DFT results

Calculations on HCOOH* → CHOH* + O* on Ru(10-15) at a DMPD precoverage of 1.2 nm⁻² (1.69 nm² cell, dmpd: 2,4-dimethylpentadienyl) with harmonic transition-state theory on r2SCAN+rVV10//rev-vdW-DF2 (remark: the same calculation in rev-vdW-DF2 missed its lab check on clean surfaces' barriers; any barrier to entering the layer is left out) yield a common logarithm of the reaction probability per surface collision from the gas phase at 300 °C, layer blocking not included of -0.1.
Calculations on chd* → cyclo[CH2CHCHCHCHCH]* + H* on the (110) facet of Mo precovered with 10.7 CO per square nanometre (1.12 nm² cell, chd: 1,3-cyclohexadiene) with harmonic transition-state theory on optB88-vdW//rev-vdW-DF2 (remark: the same calculation in rev-vdW-DF2 missed its lab check on clean surfaces' barriers; any barrier to entering the layer is left out; may be too fast, as any rise to the separated fragments isn't counted) yield a common logarithm of the reaction probability per surface collision from the gas phase at 300 °C, layer blocking not included of -9.2.